Computed values

crystal  space group  system  theory  density of states within about 0.4 eV of the Fermi level [states/eV per atom]
NbNiCuAl  F4̄3m, no. 216  neutral Nb vacancy, simulation box of 32 atoms  r2SCAN+rVV10  0.350